Formula  Symmetry  Theory  Remark  Energy relative to the I-42m order with 100% unlike pairs [meV/atom]
BeGeTe4Tl2  #42  HSE  doubtful: it includes the strain energy of another functional's geometry  21.87